formula & system & functional & remark & result \\
\hline
Mn substituting for Al at the Σ3 (111)[1-10] symmetric tilt grain boundary in CsCl-type RuAl & 1.62 solute atoms per nm² & LDA + Landauer transport & the same calculation in r2SCAN missed its lab check on pure metals' clean boundaries; the solute hardly binds there; the solute's site lies off the boundary plane; what a magnetic solute adds depends strongly on the functional; may not be converged & excess specific resistance relative to the clean boundary 0.060 fΩ m²; RA product 1.54 fΩ m²; mean electron reflectance 68.2 %; Landauer conductance per unit area 0.4417 ×10¹⁵ S/m² \\
interstitial oxygen impurity at the (131) twin interface in C54 TiSi2 & 1.37 nm⁻² solute, setting a < b < c & PBEsol + Landauer transport & the same calculation in r2SCAN missed its lab check on pure metals' clean boundaries; may not be converged & excess specific resistance relative to the clean boundary -0.13 fΩ m²; RA product 1.79 fΩ m²; mean electron reflectance 52.7 %; Landauer conductance per unit area 0.2947 ×10¹⁵ S/m² \\
Sc at the Σ3 (111)[1-10] symmetric tilt grain boundary in bcc Mo & substitutional at Mo site, 5.82 solute atoms/nm² & LAK + Landauer transport & the same calculation in r2SCAN missed its lab check on pure metals' clean boundaries; may not be converged & excess specific resistance relative to the clean boundary 0.705 fΩ m²; RA product 1.51 fΩ m²; mean electron reflectance 63.7 %; Landauer conductance per unit area 0.4216 ×10¹⁵ S/m² \\
N at the Σ11 (113)[1-10] symmetric tilt grain boundary in fcc Ir & interstitial, 1.17 solute atoms per nm² & LAK + Landauer transport & the same calculation in r2SCAN missed its lab check on pure metals' clean boundaries; may not be converged & excess specific resistance relative to the clean boundary 0.035 fΩ m²; RA product 0.333 fΩ m²; mean electron reflectance 40.0 %; Landauer conductance per unit area 1.201 ×10¹⁵ S/m² \\
Co-decorated Σ13 [001](320) symmetrical tilt boundary in fcc copper & substitutional at Cu site, 1.45 solute atoms/nm² & r²SCAN + Landauer transport & this method missed its lab check on pure metals' clean boundaries; the solute hardly binds there; the solute's site lies off the boundary plane; the functionals differ widely on the added resistance; what a magnetic solute adds depends strongly on the functional; may not be converged & excess specific resistance relative to the clean boundary 0.016 fΩ m²; RA product 0.134 fΩ m²; mean electron reflectance 13.5 %; Landauer conductance per unit area 1.008 ×10¹⁵ S/m² \\
interstitial C at the Σ75 (3 -4 0)/(2 -11 10) 52.2° asymmetric grain boundary in CsCl-type NiAl & MLIP stability rank 3/108 (rank 1 most stable), solute coverage 0.81 atoms/nm² & PBEsol + Landauer transport & the same calculation in r2SCAN missed its lab check on pure metals' clean boundaries; may depend on the cell's size; may not be converged & excess specific resistance relative to the clean boundary 0.020 fΩ m²; RA product 0.709 fΩ m²; mean electron reflectivity seen from the (3 -4 0) grain 42.1 %; mean electron reflectivity seen from the (2 -11 10) grain 42.5 %; Landauer conductance per unit area 0.5967 ×10¹⁵ S/m² \\
Co segregated at the fcc Rh Σ5 (310)[001] symmetric tilt GB & substitutional at Rh site, 1.09 solute atoms/nm² & PBEsol + Landauer transport & the same calculation in r2SCAN missed its lab check on pure metals' clean boundaries; what a magnetic solute adds depends strongly on the functional; may not be converged & excess specific resistance relative to the clean boundary -0.005 fΩ m²; RA product 0.538 fΩ m²; mean electron reflectance 55.8 %; Landauer conductance per unit area 1.038 ×10¹⁵ S/m² \\
O at an asymmetric GB (misorientation angle 22°, planes (10 -9 -1 7)/(5 -11 6 7)) in Ru (hcp) & lowest-energy structure located, 6.75 solutes per nm² & r²SCAN + Landauer transport & this method missed its lab check on pure metals' clean boundaries & excess specific resistance relative to the clean boundary 0.251 fΩ m²; RA product 0.913 fΩ m²; mean electron reflectivity seen from the (10 -9 -1 7) grain 58.7 %; mean electron reflectivity seen from the (5 -11 6 7) grain 59.7 %; Landauer conductance per unit area 0.6482 ×10¹⁵ S/m² \\